With r2SCAN+rVV10, we obtain for triclinic C10H14DyN3O10 (P-1, no. 2) a CBM effective mass of 24.00 m0.
Calculations on orthorhombic TaRhB (Cmcm, no. 63) with r2SCAN yield a per-atom electron population of the occupied Ta(5d) states of 3.8, an occupied Ta 5d band center relative to the Fermi level of -3.54 eV, a per-atom electron population of the occupied Rh(4d) states of 8.2, an occupied Rh 4d band center relative to the Fermi level of -2.85 eV, a per-atom electron population of the occupied B(2p) states of 2.6 and an occupied B 2p band center relative to the Fermi level of -5.09 eV.
With r2SCAN, we obtain for monoclinic Li2Sn(OH)6 (P2_1/c, no. 14) a lithium electric field gradient (Vzz) of 0.129 ×10²¹ V/m², a lithium electric field gradient (EFG) asymmetry parameter of 0.61, an unsigned quadrupole coupling constant (QCC) of Li of 0.124 MHz, a highest Li NQR frequency of 0.066 MHz, a tin electric field gradient (Vzz) of 3.48 ×10²¹ V/m² and a tin electric field gradient (EFG) asymmetry parameter of 0.36.
Calculations on Ag4ZnIn (P4/mmm) with r2SCAN yield a per-atom electron population of the occupied In(5p) states of 2.4 and an occupied In 5p band center relative to the Fermi level of -3.54 eV.
Calculations on Hf3Au2Al4 (C2/m) with r2SCAN yield a ⟨ε2^inter⟩ (800–2500 nm) of 30.
With r2SCAN, we obtain for hexagonal Y3Ni2PdIn3 (P-62m, no. 189) a bare plasma frequency ωpl of 3.82 eV, a r.m.s. Fermi speed of 3.62 ×10⁵ m/s, a figure of merit ρ0λ of 14.9 ×10⁻¹⁶ Ω m², a lowest plasma frequency ωp of 3.06 eV, a maximum plasma frequency of 5.00 eV and a resistivity–mean free path product along the best axis of 8.91 ×10⁻¹⁶ Ω m².
Calculations on trigonal SmYO2S (P3m1, no. 156) with r2SCAN (remark: 4f levels left out) yield an energy above the ground-state hull of 6 meV/atom and a ρ_calc of 5.89 g cm⁻³.
With r2SCAN+rVV10, we obtain for Cs2GdHoSe4 (P-3m1) a VB1–VB2 splitting in the spin channel of the VBM of 0.00 eV.
With HSE06, we obtain for monoclinic K2In2SnO6 (C2/m, no. 12) a calculated band gap of 3.9 eV.
With r2SCAN, we obtain for ReBe22 (Fd-3m) an average Bader charge of Re of -10.47 e.
With r2SCAN+rVV10, we obtain for monoclinic PtSnTe4 (P2/m, no. 10) a modulus of rigidity (G) of 19.9 GPa, a modulus of elasticity in tension of 51.0 GPa, a Poisson ratio of 0.28, a ρ_calc of 8.06 g cm⁻³, a bulk modulus of 29.2 GPa and a universal anisotropy of 4.2.
With r2SCAN, we obtain for tetragonal TaW4Mo5 (P4/mmm, no. 123) a Re(ε) at 633 nm of -1.3 and an imaginary relative permittivity (2nk) at 633 nm of 25.
Calculations on orthorhombic Zr2Ir3Pt3 (Pmmm, no. 47) with r2SCAN yield a wavelength of the reflectance dip of 580 nm and a reflectivity at the bottom of the spectral dip of 49 %.
With r2SCAN, we obtain for monoclinic NaCu2(SeO4)2(OH)2 (C2/m, no. 12) a sodium electric field gradient (Vzz) of 0.50 ×10²¹ V/m², a sodium electric field gradient (EFG) asymmetry parameter of 0.94, an unsigned quadrupole coupling constant (QCC) of Na of 1.27 MHz, a highest Na NQR frequency of 0.721 MHz, a copper electric field gradient (Vzz) of -17.8 ×10²¹ V/m² and a copper electric field gradient (EFG) asymmetry parameter of 0.08.
Calculations on monoclinic Ag2InCl5 (Cm, no. 8) with r2SCAN+SOC yield a SOC-induced valence-band spin splitting of 5 meV, a valence-band spin-splitting constant of 0.10 eV Å and a spin splitting ΔCB of 0.00 meV.
Calculations on goosecreekite (CaAl2Si6O16·5H2O) with r2SCAN yield a per-atom electron population of the occupied O(2p) states of 5.2 and an occupied O 2p band center relative to the valence band maximum of -2.56 eV.
Calculations on tetragonal PbTeO3 with r2SCAN shifted to the HSE06 gap yield a direct-transition absorption onset at α = 1 × 10⁴ cm⁻¹ of 4.14 eV, a calculated offset of the absorption onset above the band gap of 0.31 eV, a direct-transition absorption onset at α = 10 × 10⁴ cm⁻¹ of 4.27 eV, an α at 589 nm (direct transitions only) of 0.00 per μm and a limiting efficiency of a 0.5-micrometre-thick solar cell based on the direct absorption spectrum of 0.0 %.
Calculations on CsHgF5 (Imma) with r2SCAN yield an average Bader charge of Cs of 0.96 e, an average Bader charge of Hg of 1.91 e and an average Bader charge of F of -0.57 e.
Calculations on TaRu5Ga4 (P4/mmm) with r2SCAN yield a per-atom electron population of the occupied Ta(5d) states of 3.7, an occupied Ta 5d band center relative to the Fermi level of -3.66 eV, a per-atom electron population of the occupied Ru(4d) states of 7.4, an occupied Ru 4d band center relative to the Fermi level of -2.37 eV, a per-atom electron population of the occupied Ga(4s) states of 1.0 and an occupied Ga 4s band center relative to the Fermi level of -7.50 eV.
With HSE06, we obtain for C16H12N2 (P21/c) a calculated band gap of 4.5 eV.
With r2SCAN, we obtain for Sc3Zr5 (Pmm2) a NN Sc–Zr separation of 3.18 Å, a nearest-neighbour Zr–Zr distance of 3.18 Å and a nearest-neighbour Sc–Sc distance of 3.21 Å.
With r2SCAN, we obtain for K2BaPa2O7 (I4/mmm) a hole effective mass mh* in the (001) plane of 3.5 m0 and a hole mass parallel to the c-axis of 12 m0.
With r2SCAN+U, we obtain for monoclinic CaVAs2O7 (P2_1/c, no. 14) a magnetic moment per atom of 0.0 μ_B/atom.
Calculations on triclinic C5H5O3N (P-1, no. 2) with r2SCAN+rVV10 yield a per-atom electron population of the occupied C(2p) states of 2.6, an occupied C 2p band center relative to the valence band maximum of -4.63 eV, a per-atom electron population of the occupied H(1s) states of 0.6, an occupied H 1s band center relative to the valence band maximum of -4.98 eV, a per-atom electron population of the occupied O(2p) states of 4.5 and an occupied O 2p band center relative to the valence band maximum of -4.20 eV.
With r2SCAN, we obtain for monoclinic CaZrGe2O7 (C2, no. 5) a per-atom electron population of the occupied O(2p) states of 5.1 and an occupied O 2p band center relative to the valence band maximum of -1.91 eV.
With r2SCAN, we obtain for orthorhombic Pb2MnNpS5 (Cmc2_1, no. 36) a per-atom electron population of the occupied Pb(6s) states of 1.9, an occupied Pb 6s band center relative to the valence band maximum of -6.99 eV, a per-atom electron population of the occupied Pb(6p) states of 1.4, a per-atom electron population of the occupied Mn(3d) states of 5.3, an occupied Mn 3d band center relative to the valence band maximum of -2.39 eV and a per-atom electron population of the occupied Np(6d) states of 2.3.
With r2SCAN+rVV10, we obtain for triclinic C18H15N5O (P-1, no. 2) a NN H–O separation of 0.99 Å, a NN H–N separation of 1.05 Å, a NN C–H separation of 1.08 Å, a NN C–N separation of 1.33 Å and a nearest-neighbour C–C distance of 1.38 Å.
With r2SCAN, we obtain for tetragonal MnIr3 (I4/mmm, no. 139) an elastic modulus c11 of 444 GPa, an elastic modulus c12 of 226 GPa, an elastic modulus c13 of 189 GPa, an elastic modulus c33 of 475 GPa, an elastic modulus c44 of 197 GPa and an elastic modulus c66 of 224 GPa.
Calculations on tetragonal Sc3Mg12Zr (P4/mmm, no. 123) with r2SCAN yield a volume per atom of 23 Å3/atom.
With r2SCAN, we obtain for tetragonal AcFeCoB2 (I-4m2, no. 119) a per-atom electron population of the occupied Co(3d) states of 7.8, an occupied Co 3d band center relative to the Fermi level of -2.11 eV, a per-atom electron population of the occupied B(2p) states of 2.5 and an occupied B 2p band center relative to the Fermi level of -3.10 eV.
Calculations on C20H14N2 (P21) with r2SCAN+rVV10 yield an enthalpy of formation of 0.0 eV per atom.
With r2SCAN, we obtain for orthorhombic MgAgAl (Imma, no. 74) an average atomic basin volume of magnesium from Bader analysis of 6.9 Å³, an average atomic basin volume of silver from Bader analysis of 28.7 Å³ and an average atomic basin volume of aluminum from Bader analysis of 18.6 Å³.